Calculated properties

monoclinic Sr2AlGeAs (P2_1/m, #11) / r2SCAN with spin–orbit coupling / magnitude of the valence-band spin splitting: 0.00 meV / linear spin-splitting coefficient for holes: 0.00 eV Å / SOC-induced conduction-band spin splitting: 0.00 meV / CB spin-splitting coefficient α: 0.00 eV Å
monoclinic Cs2RbPaS4 (P2/m, #10) / r2SCAN with spin–orbit coupling / magnitude of the valence-band spin splitting: 0.00 meV / linear spin-splitting coefficient for holes: 0.00 eV Å / SOC-induced conduction-band spin splitting: 0.00 meV / CB spin-splitting coefficient α: 0.00 eV Å
rhombohedral RbNF6 (R-3, #148) / r2SCAN with spin–orbit coupling / magnitude of the valence-band spin splitting: 0.00 meV / linear spin-splitting coefficient for holes: 0.00 eV Å / SOC-induced conduction-band spin splitting: 0.00 meV / CB spin-splitting coefficient α: 0.00 eV Å
triclinic C12H11N3O3 (P-1, #2) / r2SCAN with spin–orbit coupling / magnitude of the valence-band spin splitting: 0.00 meV / linear spin-splitting coefficient for holes: 0.00 eV Å / SOC-induced conduction-band spin splitting: 0.00 meV / CB spin-splitting coefficient α: 0.00 eV Å
triclinic KHg2InF8 (P-1, #2) / r2SCAN with spin–orbit coupling / magnitude of the valence-band spin splitting: 0.00 meV / linear spin-splitting coefficient for holes: 0.00 eV Å / SOC-induced conduction-band spin splitting: 0.00 meV / CB spin-splitting coefficient α: 0.00 eV Å
triclinic C12H7Br3O (P-1, #2) / r2SCAN with spin–orbit coupling / magnitude of the valence-band spin splitting: 0.00 meV / linear spin-splitting coefficient for holes: 0.00 eV Å / SOC-induced conduction-band spin splitting: 0.00 meV / CB spin-splitting coefficient α: 0.00 eV Å
Y4N2Te2S (C2/m) / r2SCAN with spin–orbit coupling / magnitude of the valence-band spin splitting: 0.00 meV / linear spin-splitting coefficient for holes: 0.00 eV Å / SOC-induced conduction-band spin splitting: 0.00 meV / CB spin-splitting coefficient α: 0.00 eV Å
cubic Ca8N4Se (F-43m, #216) / r2SCAN with spin–orbit coupling / magnitude of the valence-band spin splitting: 0.00 meV / SOC-induced conduction-band spin splitting: 0.00 meV
K2SnSbH (P21/m) / r2SCAN with spin–orbit coupling / magnitude of the valence-band spin splitting: 0.00 meV / linear spin-splitting coefficient for holes: 0.00 eV Å / SOC-induced conduction-band spin splitting: 0.00 meV / CB spin-splitting coefficient α: 0.00 eV Å
monoclinic MgIn2O4 (Cm, #8) / r2SCAN with spin–orbit coupling / magnitude of the valence-band spin splitting: 0.00 meV / SOC-induced conduction-band spin splitting: 0.00 meV
monoclinic C20H12N6O2 (P2_1/c, #14) / r2SCAN with spin–orbit coupling / magnitude of the valence-band spin splitting: 0.00 meV / linear spin-splitting coefficient for holes: 0.00 eV Å / SOC-induced conduction-band spin splitting: 0.00 meV / CB spin-splitting coefficient α: 0.00 eV Å
monoclinic Na3GeTe3 (P2_1/c, #14) / r2SCAN with spin–orbit coupling / magnitude of the valence-band spin splitting: 0.00 meV / linear spin-splitting coefficient for holes: 0.00 eV Å / SOC-induced conduction-band spin splitting: 0.00 meV / CB spin-splitting coefficient α: 0.00 eV Å
K2ZnCr2O8·2H2O (C2/c) / r2SCAN with spin–orbit coupling / magnitude of the valence-band spin splitting: 0.00 meV / linear spin-splitting coefficient for holes: 0.00 eV Å / SOC-induced conduction-band spin splitting: 0.00 meV / CB spin-splitting coefficient α: 0.00 eV Å
tetragonal NaLi2VSe4 (I-42m, #121) / r2SCAN with spin–orbit coupling / magnitude of the valence-band spin splitting: 0.00 meV / linear spin-splitting coefficient for holes: 0.06 eV Å / SOC-induced conduction-band spin splitting: 0.00 meV
rhombohedral BaMgBe2Cl8 (R-3, #148) / r2SCAN with spin–orbit coupling / magnitude of the valence-band spin splitting: 0.00 meV / linear spin-splitting coefficient for holes: 0.00 eV Å / SOC-induced conduction-band spin splitting: 0.00 meV / CB spin-splitting coefficient α: 0.00 eV Å
trigonal RbTlClF (P3m1, #156) / r2SCAN with spin–orbit coupling / magnitude of the valence-band spin splitting: 32 meV / SOC-induced conduction-band spin splitting: 150 meV / CB spin-splitting coefficient α: 0.56 eV Å
LaTaN3 (C2/m) / r2SCAN with spin–orbit coupling / magnitude of the valence-band spin splitting: 0.00 meV / linear spin-splitting coefficient for holes: 0.00 eV Å / SOC-induced conduction-band spin splitting: 0.00 meV / CB spin-splitting coefficient α: 0.00 eV Å
monoclinic C12H12N2OS (P2_1, #4) / r2SCAN with spin–orbit coupling / magnitude of the valence-band spin splitting: 0.00 meV / SOC-induced conduction-band spin splitting: 0.00 meV
orthorhombic NaBaInS3 (Cmcm, #63) / r2SCAN with spin–orbit coupling / magnitude of the valence-band spin splitting: 0.00 meV / linear spin-splitting coefficient for holes: 0.00 eV Å / SOC-induced conduction-band spin splitting: 0.00 meV / CB spin-splitting coefficient α: 0.00 eV Å
triclinic C22H24S2 (P-1, #2) / r2SCAN with spin–orbit coupling / magnitude of the valence-band spin splitting: 0.00 meV / linear spin-splitting coefficient for holes: 0.00 eV Å / SOC-induced conduction-band spin splitting: 0.00 meV / CB spin-splitting coefficient α: 0.00 eV Å
FrAs4O6At (P6/mmm) / r2SCAN with spin–orbit coupling / magnitude of the valence-band spin splitting: 0.00 meV / linear spin-splitting coefficient for holes: 0.00 eV Å / SOC-induced conduction-band spin splitting: 0.00 meV / CB spin-splitting coefficient α: 0.00 eV Å
tetragonal Tl3Ge2Br7 (I4/mmm, #139) / r2SCAN with spin–orbit coupling / magnitude of the valence-band spin splitting: 0.00 meV / linear spin-splitting coefficient for holes: 0.00 eV Å / SOC-induced conduction-band spin splitting: 0.00 meV / CB spin-splitting coefficient α: 0.00 eV Å
tetragonal PbZr3O8 (I-42m, #121) / r2SCAN with spin–orbit coupling / magnitude of the valence-band spin splitting: 0.00 meV / SOC-induced conduction-band spin splitting: 0.00 meV
triclinic C16H30Cl4N4O2U (P-1, #2) / r2SCAN with spin–orbit coupling / magnitude of the valence-band spin splitting: 0.00 meV / linear spin-splitting coefficient for holes: 0.00 eV Å / SOC-induced conduction-band spin splitting: 0.00 meV / CB spin-splitting coefficient α: 0.00 eV Å